DFT results

* W_Si substitutional defect at the coincidence-site interface of tetragonal-phase WSi2(110) and N-terminated TiN(111), 4:9 surface-cell coincidence at 0.2° rotation, TiN strained by 1.2% and 0.4%, one antisite atom per 0.71 nm²: PBEsol (remark: the same calculation in r2SCAN missed its lab check; an idealized interface, with no sites tried inside the TiN) Rice–Wang change in the work of separation per antisite atom on the WSi2 fracture surface (negative if embrittling) -0.88 eV
* substitutional Sc on the Al site at the Al3Sc(111)/Ru(0001) coincidence interface, a single antisite atom per 0.87 nm², 3:13 in-plane cell ratio, misoriented by 16.1°, Ru strained 2.7%/2.7%: r²SCAN (remark: this method missed its lab check; an idealized interface, with no sites tried inside the Ru; the conductor would break within itself first) Rice–Wang change in the work of separation per antisite atom on the Al3Sc fracture surface (negative if embrittling) -0.07 eV, change in W_sep per unit area, antisite on the Al3Sc side after fracture -0.01 J m⁻²